First-principles data

Within PBE, Bi1 Fe1 O3 [R3m] is found to have a magnetic moment of 0.68 Bohr magnetons per atom. Experiment gives Bi1 Fe1 O3 (perovskite) a saturation moment per atom of 0.01 μB (in a saturating field, 5 K, weak ferromagnetism of canted antiferromagnet, epitaxial film, SQUID magnetometry).
RuCo [Cmmm] was studied in PBE, where its magnetic moment equals 1.22 Bohr magnetons per atom.
Within r²SCAN, Al1 Co1 [Pm-3m] (on the lattice of RuAl) (remark: doubtful) is found to have a magnetic moment of 0.18 Bohr magnetons per atom.
Within PBE, Co3 Fe2 Ni3 [P-4m2] is found to have a magnetic moment of 1.49 Bohr magnetons per atom.